formula; space group; theory; magnetic moment [μB per atom]
cubic Ni₆SiO₈; No. 225; r2SCAN+U; 0.0